Computed values

Compound & Space group & System & Functional & Remark & Result \\
\hline
ZnSiO3 & Ibam & -2% biaxial strain in the (100) plane & DFT-PBEsol & - & directional harmonic mean hole mass ⟨1/mh*⟩⁻¹ 4.315 mₑ; strain energy 2.921 meV/atom; average in-plane stress (tensile positive) -1.420 GPa \\
ZrSSe & - & sheet, +3% biaxial strain in its plane & GLLB-SC & - & directional harmonic mean hole mass ⟨1/mh*⟩⁻¹ 0.292 mₑ \\
orthorhombic CrO3 & #40 & +3% uniaxial strain along [100] & DFT (LDA) & doubtful & directional harmonic mean hole mass ⟨1/mh*⟩⁻¹ 2.053 mₑ \\
rhombohedral HfZnSb2 & #160 & - & DFT-PBEsol & doubtful: the gap is so narrow that the bands may be inverted & directional harmonic mean hole mass ⟨1/mh*⟩⁻¹ 0.435 mₑ \\